Relaxed structures from a DFT study of the reaction GeH3Cl(g) → GeH3* + Cl* (dissociative adsorption; the two halves go to facing atoms of two dimer rows) at whichever two nearby dimer atoms give the lowest path (bare Ge and bare Ge) on clean Ge(001)-2×1

They can include metastable forms and reference structures, such as a clean host or a free molecule. Learned potentials proposed many of the starting structures, and made any amorphous part.

A slab (ClGe113H35), relaxed in r2SCAN+rVV10 with the first 64 atoms held:
149
Lattice="16.001 0 0 0 16.001 0 0 0 27.5" pbc="T T F"
H 2 0.829 6
H 6 0.829 6
H 10.001 0.829 6
H 14.001 0.829 6
H 2 3.171 6
H 6 3.171 6
H 10.001 3.171 6
H 14.001 3.171 6
H 2 4.829 6
H 6 4.829 6
H 10.001 4.829 6
H 14.001 4.829 6
H 2 7.171 6
H 6 7.171 6
H 10.001 7.171 6
H 14.001 7.171 6
H 2 8.83 6
H 6 8.83 6
H 10.001 8.83 6
H 14.001 8.83 6
H 2 11.172 6
H 6 11.172 6
H 10.001 11.172 6
H 14.001 11.172 6
H 2 12.83 6
H 6 12.83 6
H 10.001 12.83 6
H 14.001 12.83 6
H 2 15.172 6
H 6 15.172 6
H 10.001 15.172 6
H 14.001 15.172 6
Ge 2 2 7
Ge 6 2 7
Ge 10.001 2 7
Ge 14.001 2 7
Ge 2 6 7
Ge 6 6 7
Ge 10.001 6 7
Ge 14.001 6 7
Ge 2 10.001 7
Ge 6 10.001 7
Ge 10.001 10.001 7
Ge 14.001 10.001 7
Ge 2 14.001 7
Ge 6 14.001 7
Ge 10.001 14.001 7
Ge 14.001 14.001 7
Ge 0 2 8.414
Ge 4 2 8.414
Ge 8.001 2 8.414
Ge 12.001 2 8.414
Ge 0 6 8.414
Ge 4 6 8.414
Ge 8.001 6 8.414
Ge 12.001 6 8.414
Ge 0 10.001 8.414
Ge 4 10.001 8.414
Ge 8.001 10.001 8.414
Ge 12.001 10.001 8.414
Ge 0 14.001 8.414
Ge 4 14.001 8.414
Ge 8.001 14.001 8.414
Ge 12.001 14.001 8.414
Ge 4.065 0 9.824
Ge 7.989 0 9.824
Ge 12.064 0 9.823
Ge 15.988 0 9.825
Ge 4.014 4 9.825
Ge 7.941 4.001 9.825
Ge 12.014 3.999 9.823
Ge 15.937 4.001 9.824
Ge 4.064 8 9.824
Ge 7.989 8.001 9.824
Ge 12.062 8 9.823
Ge 15.986 8.001 9.824
Ge 4.014 12 9.825
Ge 7.941 12.001 9.825
Ge 12.015 12.003 9.822
Ge 15.936 12.001 9.824
Ge 2.033 0.001 11.145
Ge 10.033 -0.001 11.145
Ge 1.967 3.999 11.144
Ge 9.973 4.002 11.148
Ge 2.031 8.001 11.141
Ge 10.032 8.003 11.145
Ge 1.967 12.001 11.144
Ge 9.976 12.001 11.144
Ge 6.033 -0.001 11.329
Ge 14.031 -0.001 11.33
Ge 5.972 4 11.329
Ge 13.969 4.002 11.33
Ge 6.031 8.001 11.328
Ge 14.029 8.002 11.328
Ge 5.972 12 11.329
Ge 13.968 12 11.33
Ge 2 2.001 12.536
Ge 10.003 1.998 12.534
Ge 1.994 6.001 12.529
Ge 9.997 6.001 12.531
Ge 1.997 10 12.533
Ge 9.994 10.005 12.529
Ge 1.999 14.002 12.533
Ge 10.001 14.001 12.533
Ge 6.002 2 12.788
Ge 13.999 2 12.788
Ge 6.002 6.001 12.79
Ge 13.989 6.003 12.791
Ge 6.005 10 12.789
Ge 13.986 10 12.79
Ge 6.003 14 12.791
Ge 13.996 14 12.792
Ge 3.917 1.874 14.129
Ge 11.915 1.868 14.13
Ge 0.084 2.127 14.128
Ge 8.089 2.119 14.126
Ge 0.081 5.871 14.124
Ge 8.101 5.869 14.107
Ge 3.91 6.133 14.119
Ge 11.903 6.146 14.132
Ge 3.916 9.881 14.121
Ge 11.9 9.86 14.132
Ge 0.077 10.133 14.123
Ge 8.102 10.123 14.104
Ge 0.085 13.872 14.127
Ge 8.089 13.862 14.13
Ge 3.914 14.133 14.127
Ge 11.909 14.126 14.132
Ge 0.984 -0.001 14.916
Ge 3.014 4.003 14.908
Ge 11.02 4.004 14.898
Ge 0.971 8.004 14.91
Ge 3.013 12.006 14.914
Ge 11.004 11.993 14.908
Ge 8.989 15.992 14.917
Ge 8.925 7.997 15.027
Ge 3.377 0.002 15.741
Ge 11.379 -0.002 15.743
Ge 0.627 4.002 15.735
Ge 8.639 3.997 15.715
Ge 3.364 8.009 15.721
Ge 0.622 12 15.738
Ge 8.617 11.982 15.734
Ge 11.38 8.002 15.775
H 5.996 5.966 16.491
Cl 7.777 8.161 17.447
Ge 6.423 6.464 17.858
H 7.275 5.484 18.64
H 5.307 7.101 18.663

A slab (ClGe113H35), relaxed in r2SCAN+rVV10 with the first 64 atoms held:
149
Lattice="16.001 0 0 0 16.001 0 0 0 27.5" pbc="T T F"
H 2 0.829 6
H 6 0.829 6
H 10.001 0.829 6
H 14.001 0.829 6
H 2 3.171 6
H 6 3.171 6
H 10.001 3.171 6
H 14.001 3.171 6
H 2 4.829 6
H 6 4.829 6
H 10.001 4.829 6
H 14.001 4.829 6
H 2 7.171 6
H 6 7.171 6
H 10.001 7.171 6
H 14.001 7.171 6
H 2 8.83 6
H 6 8.83 6
H 10.001 8.83 6
H 14.001 8.83 6
H 2 11.172 6
H 6 11.172 6
H 10.001 11.172 6
H 14.001 11.172 6
H 2 12.83 6
H 6 12.83 6
H 10.001 12.83 6
H 14.001 12.83 6
H 2 15.172 6
H 6 15.172 6
H 10.001 15.172 6
H 14.001 15.172 6
Ge 2 2 7
Ge 6 2 7
Ge 10.001 2 7
Ge 14.001 2 7
Ge 2 6 7
Ge 6 6 7
Ge 10.001 6 7
Ge 14.001 6 7
Ge 2 10.001 7
Ge 6 10.001 7
Ge 10.001 10.001 7
Ge 14.001 10.001 7
Ge 2 14.001 7
Ge 6 14.001 7
Ge 10.001 14.001 7
Ge 14.001 14.001 7
Ge 0 2 8.414
Ge 4 2 8.414
Ge 8.001 2 8.414
Ge 12.001 2 8.414
Ge 0 6 8.414
Ge 4 6 8.414
Ge 8.001 6 8.414
Ge 12.001 6 8.414
Ge 0 10.001 8.414
Ge 4 10.001 8.414
Ge 8.001 10.001 8.414
Ge 12.001 10.001 8.414
Ge 0 14.001 8.414
Ge 4 14.001 8.414
Ge 8.001 14.001 8.414
Ge 12.001 14.001 8.414
Ge 4.066 0 9.823
Ge 7.989 0 9.824
Ge 12.064 -0.001 9.823
Ge 15.987 0 9.825
Ge 4.014 4 9.824
Ge 7.94 4.001 9.825
Ge 12.012 3.999 9.823
Ge 15.933 4 9.823
Ge 4.065 8 9.823
Ge 7.989 8.001 9.824
Ge 12.062 8 9.823
Ge 15.984 8.001 9.824
Ge 4.013 12 9.825
Ge 7.94 12.001 9.825
Ge 12.014 12.002 9.822
Ge 15.935 12.001 9.824
Ge 10.033 0.001 11.145
Ge 1.965 3.998 11.14
Ge 9.973 4.004 11.147
Ge 2.032 8.004 11.139
Ge 10.032 8.004 11.145
Ge 1.966 11.999 11.143
Ge 9.974 12 11.144
Ge 2.034 15.999 11.142
Ge 6.032 -0.001 11.329
Ge 5.971 4.001 11.329
Ge 13.966 4.002 11.329
Ge 6.031 8 11.329
Ge 14.027 8.002 11.329
Ge 5.97 11.999 11.329
Ge 13.967 12 11.33
Ge 14.03 15.999 11.33
Ge 1.997 1.999 12.532
Ge 10.001 2.001 12.533
Ge 1.987 6.001 12.523
Ge 9.991 6.002 12.53
Ge 1.997 9.999 12.536
Ge 9.993 10.005 12.53
Ge 1.998 13.999 12.532
Ge 10 14.002 12.532
Ge 6.001 2 12.788
Ge 13.995 1.999 12.787
Ge 6 6 12.791
Ge 13.982 6.002 12.79
Ge 6.005 9.999 12.79
Ge 13.983 10.001 12.792
Ge 6.001 13.999 12.79
Ge 13.994 13.999 12.793
Ge 3.915 1.872 14.126
Ge 11.912 1.865 14.131
Ge 0.08 2.128 14.124
Ge 8.087 2.12 14.126
Ge 0.075 5.872 14.119
Ge 8.098 5.867 14.109
Ge 3.903 6.133 14.114
Ge 11.897 6.146 14.132
Ge 3.917 9.877 14.125
Ge 11.897 9.857 14.135
Ge 0.075 10.135 14.124
Ge 8.101 10.122 14.106
Ge 0.084 13.871 14.126
Ge 8.086 13.86 14.128
Ge 3.913 14.132 14.125
Ge 11.905 14.125 14.132
Ge 0.982 0.001 14.912
Ge 3.006 4.001 14.901
Ge 11.018 4.001 14.899
Ge 0.967 8.004 14.908
Ge 3.013 12.003 14.914
Ge 11 11.992 14.908
Ge 8.984 15.99 14.917
Ge 8.918 7.994 15.033
Ge 3.374 0.002 15.738
Ge 0.618 4.002 15.731
Ge 8.637 3.997 15.719
Ge 3.358 8.005 15.72
Ge 0.622 12.001 15.74
Ge 8.613 11.982 15.732
Ge 11.374 15.996 15.744
Ge 11.376 7.998 15.779
H 5.991 5.964 16.503
Cl 7.77 8.174 17.443
Ge 6.389 6.498 17.865
H 5.262 7.167 18.626
H 7.213 5.535 18.696

A slab (ClGe113H35), relaxed in r2SCAN+rVV10 with the first 64 atoms held:
149
Lattice="16.001 0 0 0 16.001 0 0 0 27.5" pbc="T T F"
H 2 0.829 6
H 6 0.829 6
H 10.001 0.829 6
H 14.001 0.829 6
H 2 3.171 6
H 6 3.171 6
H 10.001 3.171 6
H 14.001 3.171 6
H 2 4.829 6
H 6 4.829 6
H 10.001 4.829 6
H 14.001 4.829 6
H 2 7.171 6
H 6 7.171 6
H 10.001 7.171 6
H 14.001 7.171 6
H 2 8.83 6
H 6 8.83 6
H 10.001 8.83 6
H 14.001 8.83 6
H 2 11.172 6
H 6 11.172 6
H 10.001 11.172 6
H 14.001 11.172 6
H 2 12.83 6
H 6 12.83 6
H 10.001 12.83 6
H 14.001 12.83 6
H 2 15.172 6
H 6 15.172 6
H 10.001 15.172 6
H 14.001 15.172 6
Ge 2 2 7
Ge 6 2 7
Ge 10.001 2 7
Ge 14.001 2 7
Ge 2 6 7
Ge 6 6 7
Ge 10.001 6 7
Ge 14.001 6 7
Ge 2 10.001 7
Ge 6 10.001 7
Ge 10.001 10.001 7
Ge 14.001 10.001 7
Ge 2 14.001 7
Ge 6 14.001 7
Ge 10.001 14.001 7
Ge 14.001 14.001 7
Ge 0 2 8.414
Ge 4 2 8.414
Ge 8.001 2 8.414
Ge 12.001 2 8.414
Ge 0 6 8.414
Ge 4 6 8.414
Ge 8.001 6 8.414
Ge 12.001 6 8.414
Ge 0 10.001 8.414
Ge 4 10.001 8.414
Ge 8.001 10.001 8.414
Ge 12.001 10.001 8.414
Ge 0 14.001 8.414
Ge 4 14.001 8.414
Ge 8.001 14.001 8.414
Ge 12.001 14.001 8.414
Ge 4.063 0 9.823
Ge 7.986 0.002 9.822
Ge 12.062 0 9.824
Ge 15.987 0 9.825
Ge 4.016 4 9.824
Ge 7.938 4 9.824
Ge 12.014 3.999 9.824
Ge 15.938 4 9.822
Ge 4.063 8.001 9.824
Ge 7.984 7.999 9.821
Ge 12.06 8.001 9.825
Ge 15.987 8.001 9.825
Ge 4.014 12.001 9.825
Ge 7.94 12.001 9.823
Ge 12.013 12 9.824
Ge 15.937 12.001 9.824
Ge 2.033 0 11.145
Ge 10.028 -0.001 11.143
Ge 1.97 4.001 11.142
Ge 9.969 3.997 11.146
Ge 2.032 8.002 11.144
Ge 10.024 7.999 11.141
Ge 1.967 12.001 11.143
Ge 9.97 11.996 11.146
Ge 6.031 0.002 11.328
Ge 5.973 4.002 11.33
Ge 13.972 3.997 11.328
Ge 6.031 8.003 11.33
Ge 14.03 8.002 11.329
Ge 5.973 12.001 11.328
Ge 13.971 12 11.329
Ge 14.03 15.999 11.33
Ge 2.001 2.002 12.531
Ge 10.003 1.997 12.538
Ge 2.002 6 12.531
Ge 10.002 6 12.529
Ge 2.001 10.002 12.535
Ge 10.006 9.99 12.53
Ge 2.002 14 12.535
Ge 10.013 14.002 12.522
Ge 6.004 2.002 12.79
Ge 14.002 1.998 12.79
Ge 6.005 6.003 12.791
Ge 14.007 5.998 12.785
Ge 6.01 10.004 12.791
Ge 13.999 10 12.791
Ge 6.008 14.003 12.786
Ge 13.999 14 12.793
Ge 3.915 1.874 14.125
Ge 11.918 1.865 14.132
Ge 0.089 2.126 14.125
Ge 8.089 2.136 14.135
Ge 0.09 5.869 14.126
Ge 8.095 5.882 14.128
Ge 3.915 6.132 14.126
Ge 11.92 6.122 14.116
Ge 3.918 9.877 14.125
Ge 11.899 9.872 14.104
Ge 0.085 10.129 14.129
Ge 8.097 10.145 14.133
Ge 0.086 13.869 14.13
Ge 8.102 13.881 14.111
Ge 3.919 14.131 14.126
Ge 11.9 14.129 14.108
Ge 8.999 0.008 14.908
Ge 3.015 4.003 14.915
Ge 11.018 3.996 14.915
Ge 0.989 8 14.912
Ge 8.997 8.011 14.913
Ge 3.017 12.005 14.918
Ge 0.989 15.997 14.914
Ge 11.067 12.001 15.018
Ge 3.38 0.002 15.737
Ge 0.624 3.998 15.739
Ge 8.629 4.01 15.74
Ge 3.377 8.005 15.735
Ge 11.395 7.996 15.717
Ge 0.624 11.999 15.743
Ge 8.609 12.026 15.744
Ge 11.383 15.989 15.737
Cl 12.224 11.988 17.406
H 10.012 10.004 17.665
Ge 10.877 10.757 18.652
H 11.836 9.884 19.438
H 10.128 11.766 19.5

A slab (ClGe113H37), relaxed in r2SCAN+rVV10 with the first 64 atoms held:
151
Lattice="16.001 0 0 0 16.001 0 0 0 27.5" pbc="T T F"
H 2 0.829 6
H 6 0.829 6
H 10.001 0.829 6
H 14.001 0.829 6
H 2 3.171 6
H 6 3.171 6
H 10.001 3.171 6
H 14.001 3.171 6
H 2 4.829 6
H 6 4.829 6
H 10.001 4.829 6
H 14.001 4.829 6
H 2 7.171 6
H 6 7.171 6
H 10.001 7.171 6
H 14.001 7.171 6
H 2 8.83 6
H 6 8.83 6
H 10.001 8.83 6
H 14.001 8.83 6
H 2 11.172 6
H 6 11.172 6
H 10.001 11.172 6
H 14.001 11.172 6
H 2 12.83 6
H 6 12.83 6
H 10.001 12.83 6
H 14.001 12.83 6
H 2 15.172 6
H 6 15.172 6
H 10.001 15.172 6
H 14.001 15.172 6
Ge 2 2 7
Ge 6 2 7
Ge 10.001 2 7
Ge 14.001 2 7
Ge 2 6 7
Ge 6 6 7
Ge 10.001 6 7
Ge 14.001 6 7
Ge 2 10.001 7
Ge 6 10.001 7
Ge 10.001 10.001 7
Ge 14.001 10.001 7
Ge 2 14.001 7
Ge 6 14.001 7
Ge 10.001 14.001 7
Ge 14.001 14.001 7
Ge 0 2 8.414
Ge 4 2 8.414
Ge 8.001 2 8.414
Ge 12.001 2 8.414
Ge 0 6 8.414
Ge 4 6 8.414
Ge 8.001 6 8.414
Ge 12.001 6 8.414
Ge 0 10.001 8.414
Ge 4 10.001 8.414
Ge 8.001 10.001 8.414
Ge 12.001 10.001 8.414
Ge 0 14.001 8.414
Ge 4 14.001 8.414
Ge 8.001 14.001 8.414
Ge 12.001 14.001 8.414
Ge 4.063 0 9.825
Ge 7.989 0 9.829
Ge 12.062 0 9.826
Ge 15.988 0 9.83
Ge 4.017 3.997 9.82
Ge 7.946 3.999 9.823
Ge 12.018 3.997 9.822
Ge 15.945 3.998 9.822
Ge 4.051 8 9.823
Ge 7.982 8.001 9.822
Ge 12.051 8 9.825
Ge 15.981 8.001 9.823
Ge 4.018 12.004 9.82
Ge 7.946 12.002 9.823
Ge 12.019 12.003 9.821
Ge 15.945 12.004 9.821
Ge 1.977 4.001 11.141
Ge 9.978 4 11.144
Ge 2.021 8.002 11.146
Ge 10.02 8 11.147
Ge 1.978 12 11.14
Ge 9.98 11.998 11.142
Ge 2.035 0.001 11.153
Ge 10.035 -0.001 11.155
Ge 6.027 0 11.334
Ge 14.027 0 11.335
Ge 5.973 3.998 11.323
Ge 13.976 4 11.324
Ge 6.019 8.001 11.324
Ge 14.018 8.001 11.328
Ge 5.972 12.005 11.322
Ge 13.976 12.002 11.324
Ge 1.992 2.006 12.539
Ge 9.993 2.004 12.543
Ge 1.959 5.993 12.513
Ge 9.963 5.993 12.519
Ge 1.959 10.01 12.513
Ge 9.963 10.007 12.52
Ge 1.993 13.996 12.537
Ge 9.993 13.994 12.539
Ge 5.996 2.003 12.793
Ge 13.995 2.005 12.793
Ge 6.019 5.996 12.781
Ge 14.03 5.995 12.786
Ge 6.018 10.007 12.779
Ge 14.029 10.007 12.785
Ge 5.997 13.998 12.794
Ge 13.996 13.998 12.795
Ge 3.909 1.863 14.136
Ge 11.909 1.864 14.14
Ge 0.078 2.131 14.136
Ge 8.077 2.134 14.14
Ge 0.119 5.908 14.123
Ge 8.104 5.876 14.119
Ge 3.899 6.037 14.065
Ge 11.91 6.023 14.069
Ge 3.899 9.963 14.063
Ge 11.909 9.982 14.069
Ge 0.117 10.093 14.123
Ge 8.103 10.128 14.118
Ge 0.08 13.868 14.135
Ge 8.081 13.868 14.136
Ge 3.908 14.136 14.134
Ge 11.907 14.14 14.137
Ge 0.981 -0.001 14.913
Ge 8.979 0.002 14.918
Ge 2.957 3.961 14.937
Ge 10.949 3.957 14.947
Ge 2.959 12.038 14.941
Ge 10.949 12.048 14.948
Ge 8.681 8.003 15.223
Ge 0.681 8 15.283
Ge 11.183 8.002 15.324
Ge 3.181 8.001 15.364
Ge 3.371 -0.001 15.745
Ge 11.369 0.001 15.749
Ge 0.573 4.019 15.74
Ge 0.573 11.982 15.74
Ge 8.565 4.013 15.762
Ge 8.564 11.991 15.762
H 0.21 8 16.751
H 11.712 8.002 16.765
Cl 7.985 8.007 17.309
Ge 4.032 8.02 17.639
H 4.915 6.804 17.884
H 4.825 9.299 17.882
H 2.837 7.979 18.588

A slab (ClGe113H35), relaxed in r2SCAN+rVV10 with the first 64 atoms held:
149
Lattice="16.001 0 0 0 16.001 0 0 0 27.5" pbc="T T F"
H 2 0.829 6
H 6 0.829 6
H 10.001 0.829 6
H 14.001 0.829 6
H 2 3.171 6
H 6 3.171 6
H 10.001 3.171 6
H 14.001 3.171 6
H 2 4.829 6
H 6 4.829 6
H 10.001 4.829 6
H 14.001 4.829 6
H 2 7.171 6
H 6 7.171 6
H 10.001 7.171 6
H 14.001 7.171 6
H 2 8.83 6
H 6 8.83 6
H 10.001 8.83 6
H 14.001 8.83 6
H 2 11.172 6
H 6 11.172 6
H 10.001 11.172 6
H 14.001 11.172 6
H 2 12.83 6
H 6 12.83 6
H 10.001 12.83 6
H 14.001 12.83 6
H 2 15.172 6
H 6 15.172 6
H 10.001 15.172 6
H 14.001 15.172 6
Ge 2 2 7
Ge 6 2 7
Ge 10.001 2 7
Ge 14.001 2 7
Ge 2 6 7
Ge 6 6 7
Ge 10.001 6 7
Ge 14.001 6 7
Ge 2 10.001 7
Ge 6 10.001 7
Ge 10.001 10.001 7
Ge 14.001 10.001 7
Ge 2 14.001 7
Ge 6 14.001 7
Ge 10.001 14.001 7
Ge 14.001 14.001 7
Ge 0 2 8.414
Ge 4 2 8.414
Ge 8.001 2 8.414
Ge 12.001 2 8.414
Ge 0 6 8.414
Ge 4 6 8.414
Ge 8.001 6 8.414
Ge 12.001 6 8.414
Ge 0 10.001 8.414
Ge 4 10.001 8.414
Ge 8.001 10.001 8.414
Ge 12.001 10.001 8.414
Ge 0 14.001 8.414
Ge 4 14.001 8.414
Ge 8.001 14.001 8.414
Ge 12.001 14.001 8.414
Ge 4.063 0 9.824
Ge 7.987 0 9.829
Ge 12.063 0 9.824
Ge 15.989 0.001 9.827
Ge 4.015 3.997 9.82
Ge 7.944 4 9.823
Ge 12.017 3.998 9.822
Ge 15.949 3.998 9.823
Ge 4.05 8 9.825
Ge 7.979 8.001 9.824
Ge 12.052 8 9.826
Ge 15.982 8.001 9.824
Ge 4.015 12.004 9.819
Ge 7.945 12.002 9.823
Ge 12.018 12.002 9.821
Ge 15.949 12.003 9.823
Ge 2.034 0.002 11.148
Ge 1.976 4.002 11.149
Ge 9.979 4 11.147
Ge 10.019 7.999 11.148
Ge 1.977 12.001 11.149
Ge 9.98 11.997 11.146
Ge 10.034 -0.001 11.151
Ge 2.019 8.002 11.151
Ge 6.027 0 11.334
Ge 14.028 0.001 11.331
Ge 5.97 3.994 11.32
Ge 13.977 3.994 11.32
Ge 6.017 8.001 11.328
Ge 14.02 8.001 11.328
Ge 5.971 12.008 11.319
Ge 13.977 12.008 11.32
Ge 1.994 2.002 12.537
Ge 9.994 2.001 12.541
Ge 1.967 6.001 12.527
Ge 9.951 6 12.529
Ge 1.968 10.002 12.528
Ge 9.951 9.998 12.528
Ge 1.995 14.002 12.534
Ge 9.994 13.996 12.537
Ge 5.994 2.002 12.792
Ge 13.996 2.001 12.791
Ge 6.013 5.989 12.779
Ge 14.03 5.993 12.781
Ge 6.012 10.013 12.778
Ge 14.029 10.01 12.779
Ge 5.994 13.999 12.794
Ge 13.996 14.001 12.792
Ge 3.908 1.859 14.136
Ge 11.911 1.862 14.135
Ge 0.079 2.127 14.131
Ge 8.077 2.134 14.136
Ge 0.106 5.902 14.127
Ge 8.089 5.87 14.123
Ge 3.906 6.035 14.079
Ge 11.921 6.033 14.072
Ge 3.908 9.964 14.082
Ge 11.919 9.974 14.071
Ge 0.104 10.098 14.126
Ge 8.089 10.134 14.122
Ge 0.081 13.874 14.129
Ge 8.081 13.869 14.133
Ge 3.906 14.14 14.133
Ge 11.91 14.144 14.134
Ge 0.981 0 14.917
Ge 8.979 0.002 14.914
Ge 2.956 3.957 14.931
Ge 10.96 3.96 14.933
Ge 2.957 12.041 14.934
Ge 10.958 12.048 14.932
Ge 8.659 8.002 15.218
Ge 0.66 8.001 15.298
Ge 3.17 7.999 15.372
Ge 11.188 8.003 15.355
Ge 11.369 0.002 15.746
Ge 0.574 4.01 15.733
Ge 0.573 11.991 15.733
Ge 8.575 4.008 15.759
Ge 8.574 11.996 15.759
Ge 3.371 15.999 15.751
Cl 7.937 8.004 17.295
Ge 4.038 8.001 17.642
H 4.901 6.767 17.872
H 4.855 9.263 17.883
H 2.851 7.975 18.602

A slab (ClGe113H35), relaxed in r2SCAN+rVV10 with the first 64 atoms held:
149
Lattice="16.001 0 0 0 16.001 0 0 0 27.5" pbc="T T F"
H 2 0.829 6
H 6 0.829 6
H 10.001 0.829 6
H 14.001 0.829 6
H 2 3.171 6
H 6 3.171 6
H 10.001 3.171 6
H 14.001 3.171 6
H 2 4.829 6
H 6 4.829 6
H 10.001 4.829 6
H 14.001 4.829 6
H 2 7.171 6
H 6 7.171 6
H 10.001 7.171 6
H 14.001 7.171 6
H 2 8.83 6
H 6 8.83 6
H 10.001 8.83 6
H 14.001 8.83 6
H 2 11.172 6
H 6 11.172 6
H 10.001 11.172 6
H 14.001 11.172 6
H 2 12.83 6
H 6 12.83 6
H 10.001 12.83 6
H 14.001 12.83 6
H 2 15.172 6
H 6 15.172 6
H 10.001 15.172 6
H 14.001 15.172 6
Ge 2 2 7
Ge 6 2 7
Ge 10.001 2 7
Ge 14.001 2 7
Ge 2 6 7
Ge 6 6 7
Ge 10.001 6 7
Ge 14.001 6 7
Ge 2 10.001 7
Ge 6 10.001 7
Ge 10.001 10.001 7
Ge 14.001 10.001 7
Ge 2 14.001 7
Ge 6 14.001 7
Ge 10.001 14.001 7
Ge 14.001 14.001 7
Ge 0 2 8.414
Ge 4 2 8.414
Ge 8.001 2 8.414
Ge 12.001 2 8.414
Ge 0 6 8.414
Ge 4 6 8.414
Ge 8.001 6 8.414
Ge 12.001 6 8.414
Ge 0 10.001 8.414
Ge 4 10.001 8.414
Ge 8.001 10.001 8.414
Ge 12.001 10.001 8.414
Ge 0 14.001 8.414
Ge 4 14.001 8.414
Ge 8.001 14.001 8.414
Ge 12.001 14.001 8.414
Ge 4.05 0.003 9.816
Ge 7.98 0.002 9.819
Ge 15.981 0.001 9.822
Ge 4.019 4.001 9.831
Ge 7.946 4.001 9.831
Ge 12.012 3.996 9.828
Ge 15.938 4.001 9.823
Ge 4.054 7.997 9.82
Ge 7.98 7.999 9.822
Ge 12.05 8.005 9.833
Ge 15.98 8 9.825
Ge 4.013 12 9.822
Ge 7.959 12 9.823
Ge 12.037 12.001 9.814
Ge 15.942 12.001 9.824
Ge 12.057 15.998 9.827
Ge 2.025 0.004 11.143
Ge 10.015 0.003 11.146
Ge 1.968 4.004 11.146
Ge 2.027 7.999 11.144
Ge 1.972 11.998 11.148
Ge 10.003 11.985 11.134
Ge 9.976 4.007 11.163
Ge 10.007 7.99 11.16
Ge 6.018 0.021 11.311
Ge 14.028 0.002 11.331
Ge 5.979 4.014 11.34
Ge 13.972 4.006 11.329
Ge 6.019 7.979 11.318
Ge 14.026 7.999 11.331
Ge 5.984 11.996 11.311
Ge 13.981 11.996 11.336
Ge 2 2.002 12.534
Ge 2.001 6.002 12.54
Ge 2 9.997 12.538
Ge 10.061 10.008 12.534
Ge 2.002 14.004 12.529
Ge 10.077 13.985 12.506
Ge 10.011 1.994 12.551
Ge 9.98 5.994 12.554
Ge 5.954 14.011 12.743
Ge 5.996 2.006 12.793
Ge 14.005 2.005 12.787
Ge 6.023 6.005 12.823
Ge 13.984 6 12.795
Ge 5.967 9.992 12.756
Ge 13.99 9.992 12.796
Ge 14.009 14.006 12.789
Ge 8.058 14.056 14.047
Ge 3.909 1.878 14.13
Ge 11.928 1.898 14.141
Ge 0.087 2.133 14.129
Ge 8.078 2.18 14.143
Ge 0.078 5.873 14.125
Ge 8.126 5.92 14.144
Ge 3.918 6.138 14.133
Ge 11.905 6.17 14.139
Ge 3.911 9.86 14.137
Ge 8.067 9.891 14.056
Ge 11.912 9.854 14.138
Ge 0.082 10.123 14.123
Ge 0.093 13.873 14.125
Ge 3.904 14.137 14.134
Ge 11.923 14.114 14.12
Ge 0.986 0.003 14.916
Ge 9.089 0.101 14.923
Ge 3.012 4.011 14.916
Ge 11.005 4.032 14.909
Ge 0.984 7.997 14.917
Ge 3.019 11.996 14.91
Ge 8.956 11.974 14.884
Ge 8.923 7.946 15.332
Ge 11.424 11.993 15.276
Ge 3.38 0.01 15.749
Ge 0.621 4.005 15.741
Ge 8.625 4.038 15.745
Ge 0.628 11.996 15.733
Ge 11.46 15.996 15.737
Ge 3.379 7.996 15.761
Ge 11.454 8.015 15.814
Cl 7.858 8.067 17.263
Ge 11.778 11.99 17.676
H 13.28 11.94 17.932
H 11.108 10.77 18.295
H 11.201 13.261 18.291
